First-principles data

formula, system, theory, remark, mean F-Zr ICOHP (added F bonded to 1 Zr) [eV], mean F-Zr bond order ICOBI (added F bonded to 1 Zr)
initially bare ZrO2(-111) (monoclinic phase) + 0.8 HF/nm² adsorbed, lateral cell area of 1.33 nm², r2SCAN+rVV10, from a provisional projection, -4.51, 0.52